LiCr2Te4 (C2/m) | phonons alone in PBEsol, with the spins held in order, at 300 K | electron-phonon resistivity ρ_e-ph at T = 300 K 40.13 uOhm cm | phonon-limited electron mean free path at 300 K 12.1 nm
Y3Te4 (R-3m), spin-orbit: if heavy | the Boltzmann equation for a metal (on r2SCAN's electron-phonon coupling, with PBEsol's spin-orbit correction) | electron-phonon resistivity ρ_e-ph at T = 300 K 123.35 uOhm cm | phonon-limited resistivity at 300 K along the most conductive direction (r2SCAN, with any spin-orbit correction) 83.96 uOhm cm | r2SCAN electrical resistivity anisotropy ratio (max/min, including any SOC correction) 23.88 | r2SCAN electron mean free path at 300 K, including any spin-orbit correction 3.9 nm | electron transport relaxation time τ_tr at 300 K (Drude model, r2SCAN, incl. any SOC correction) 7.2 fs | electrical resistivity of a square nanowire 8 nm wide at 300 K (r2SCAN, with any SOC correction) 108.5 uOhm cm
Co5Si9P (I-4), spin-orbit: if heavy | phonons alone in r2SCAN, at 300 K | electron-phonon resistivity ρ_e-ph at T = 300 K 10.27 uOhm cm | r2SCAN electron mean free path at 300 K, including any spin-orbit correction 12.0 nm
Li3Pd2Be13 (P-6m2), spin-orbit: if heavy | phonons alone in r2SCAN, at 300 K | electron-phonon resistivity ρ_e-ph at T = 300 K 36.34 uOhm cm | r2SCAN electron mean free path at 300 K, including any spin-orbit correction 5.0 nm
V3WRe (I4mm), spin-orbit: if heavy | the Boltzmann equation for a metal (on r2SCAN's electron-phonon coupling, with PBEsol's spin-orbit correction) | electron-phonon resistivity ρ_e-ph at T = 300 K 7.70 uOhm cm | phonon-limited resistivity at 300 K along the most conductive direction (r2SCAN, with any spin-orbit correction) 6.33 uOhm cm | r2SCAN electrical resistivity anisotropy ratio (max/min, including any SOC correction) 2.15 | r2SCAN electron mean free path at 300 K, including any spin-orbit correction 12.4 nm | electron transport relaxation time τ_tr at 300 K (Drude model, r2SCAN, incl. any SOC correction) 18.3 fs | electrical resistivity of a square nanowire 8 nm wide at 300 K (r2SCAN, with any SOC correction) 16.1 uOhm cm
ScZr2C3 (Immm), spin-orbit: if heavy | phonons alone in r2SCAN, at 300 K | electron-phonon resistivity ρ_e-ph at T = 300 K 9.91 uOhm cm | r2SCAN electron mean free path at 300 K, including any spin-orbit correction 13.3 nm
NbGaSi (Cmcm), spin-orbit: if heavy | phonons alone in r2SCAN, at 300 K | electron-phonon resistivity ρ_e-ph at T = 300 K 17.07 uOhm cm | r2SCAN electron mean free path at 300 K, including any spin-orbit correction 15.2 nm
Sc4TiB4N3 (P-3m1), spin-orbit: if heavy | phonons alone in r2SCAN, at 300 K | electron-phonon resistivity ρ_e-ph at T = 300 K 32.04 uOhm cm | r2SCAN electron mean free path at 300 K, including any spin-orbit correction 11.4 nm
Co2MnSn (Fm-3m) | phonons alone in PBEsol, with the spins held in order, at 300 K | electron-phonon resistivity ρ_e-ph at T = 300 K 8.07 uOhm cm
B2 FeCo | phonons alone in PBEsol, with the spins held in order, at 300 K | electron-phonon resistivity ρ_e-ph at T = 300 K 2.44 uOhm cm | phonon-limited electron mean free path at 300 K 59.9 nm; vs experiment: FeCo (phase not stated): resistivity = 7 μΩ cm (nominal 50% Fe, 50% Co alloy (Permendur))